DFT results

orthorhombic Al<sub>4</sub>CuNiCo<sub>2</sub> in Pmm2, No. 25, Pd incorporated on the Co sublattice (site 2 of 2), 1 in 8 by DFT (PBEsol) -> electronic DOS in a window of about ±0.4 eV centered on the Fermi energy 0.422 states/eV per atom
hexagonal PtCaP in P-6m2, No. 187, (11-20) surface, 10.0 Å film by HSE06 hybrid DFT -> theoretical bandgap 0.00 eV
tetragonal AuZr in P4/mmm, No. 123 by r2SCAN meta-GGA -> unit-cell parameter a 3.074 Å, lattice constant c 4.117 Å
CsAgCl2 in P4/nmm, (100) surface, 9.9 Å film by WC (remark: doubtful: it includes the strain energy of another functional's geometry) -> surface energy γ 0.18 J/m²
orthorhombic InAu<sub>2</sub>Mg<sub>3</sub> in Pmc2<sub>1</sub>, No. 26 by r2SCAN meta-GGA -> volume per atom 19.6 Å³/atom
gamma-nickel orthosilicate, Na incorporated on the Ni sublattice, 1 in 16 by DFT (PBEsol) -> energy of substitution -1.66 eV
orthorhombic TaSc<sub>4</sub>P<sub>3</sub>N<sub>2</sub> in Imm2, No. 44 by DFT (PBEsol) -> E<sub>f</sub> -1.36 eV atom⁻¹
monoclinic AgWSr<sub>2</sub>O<sub>6</sub> in C2/m, No. 12, Ca incorporated on the Sr sublattice, 1 in 6 by HSE06 hybrid DFT (remark: doubtful: the cells may differ in a second way, such as a distortion that only some of them made, so their differences needn't come from the stated change) -> energy of substitution -0.35 eV
alpha-quartz silica, (0001) surface, 7.3 Å film by DFT (PBEsol) -> EA 4.92 eV; vs expt.: SiO2 (amorphous): electron affinity = 0.9 eV (298 K)
rhombohedral Bi<sub>3</sub>GaAg<sub>3</sub>S<sub>8</sub> in R-3m, No. 166, neutral interstitial Ga, 30-atom cell by HSE06 hybrid DFT -> electronic DOS in a window of about ±0.4 eV centered on the Fermi energy 0.081 states/eV per atom
orthorhombic BiAg<sub>5</sub>Pd<sub>6</sub> in Cmmm, No. 65 by PET-OMat-S (machine-learned potential) -> shear modulus (VRH average) 34.61 GPa, E<sub>VRH</sub> 94.42 GPa, Poisson's ratio ν<sub>H</sub> in the Hill approximation 0.364, longitudinal wave speed c<sub>L</sub> in a polycrystal 3.798 km s⁻¹, aggregate shear-wave velocity V<sub>S</sub> 1.756 km s⁻¹, θ<sub>D</sub> from elastic constants 228.6 K
TaV2Mn3 in P4/mmm, neutral Mn vacancy (next to 6 Mn, 4 Ta and 4 V), 24-atom cell by AM05 -> electronic DOS in a window of about ±0.4 eV centered on the Fermi energy 0.589 states/eV per atom